{"formula": "tetragonal SrTiO₃", "sg": "I4/mcm, no. 140", "case": "Mo atom occupying a Ti lattice site (MoTi), 1 in 8", "xc": "r2SCAN+D3(BJ)-ATM", "cell spin magnetic moment [μB]": 2, "max. atomic spin moment ms [μB]": 0.931}